{"compound": "polycrystalline hcp Ru interconnect line with a 1 nm nonconducting liner", "system": "AR = 2 (depth/width), T = 295 K, fully diffuse walls (p = 0), grain size equal to line width", "method": "LAK + a Boltzmann-Landauer line model", "remark": "not checked against measurements; some of the line model's inputs missed their lab checks; the functionals differ widely on the bulk resistivity; the grain boundaries' resistance may not be converged", "R/L (w_trench = 8 nm) [Ω/μm]": 2920, "R/L (w_trench = 10 nm) [Ω/μm]": 1440, "R/L (w_trench = 15 nm) [Ω/μm]": 441, "R/L (w_trench = 20 nm) [Ω/μm]": 204, "R/L (w_trench = 50 nm) [Ω/μm]": 22.1, "R/L (w_trench = 12 nm) [Ω/μm]": 832}
{"compound": "the gas-phase dissociative electron attachment e⁻ + Mo(O)HCl → Mo(O)H + Cl⁻", "method": "PBE0-D3(BJ)//ωB97X-D3(BJ)", "remark": "not checked against measurements", "minimum energy thermochemically required for the reaction at 0 K [eV]": 1.12}